1. an O vacancy in amorphous In-Ga oxide (In:Ga = 1:5), 180-atom sample no. 5: HSE06 + transition-state theory with r²SCAN prefactors (remark: a learned potential made the glass; not checked against measurements) log10 of the defect's diffusivity in cm²/s (charge +2, at 100 °C) -21.2, log10 of the defect's diffusivity in cm²/s (charge +2, at 200 °C) -16.9, log10 of the defect's diffusivity in cm²/s (charge +2, at 300 °C) -14.2, log10 of the defect's diffusivity in cm²/s (charge +2, at 400 °C) -12.3
2. Zr(cyclo[CCHCHCHCH])(N(CH3)2)3 adsorbed on Si-terminated ZrSi2(021) (axes c < a < b): rev-vdW-DF2 (remark: some starts fell apart, so it may be short-lived) shortest bond from adsorbate Zr to surface Si 2.97 Å, shortest bond from adsorbate Zr to surface Zr 3.35 Å, shortest bond from adsorbate N to surface Si 1.91 Å, shortest bond from adsorbate C to surface Si 1.95 Å, shortest bond from adsorbate C to surface Zr 2.64 Å, longest Zr-N bond length within the adsorbate 2.35 Å
3. single Sb dopant replacing a host atom 2.3 Å under the Pd(111) surface: RPBE on rescaled rev-vdW-DF2 geometries (remark: the same calculation in rev-vdW-DF2 missed its lab check on pure metals) substitution energy (Sb taken from gaseous SbH3 minus 3/2 H2, Pd returned to solid Pd) -3.02 eV, segregation energy (from the like site 4.5 Å deep, negative if this site is favored) -0.10 eV
4. clean tungsten (110) surface, tricarbonyl(cycloheptatriene)molybdenum adsorbed on a full inhibitor layer of (dimethylamino)trimethylsilane (bound by SiMe3(NMe2) → SiC5H14N* + ½ H2; 2.0 per nm²), 1.48 nm² supercell: rev-vdW-DF2//r²SCAN+rVV10 (remark: not checked against measurements) molecular adsorption energy (negative if bound) -0.54 eV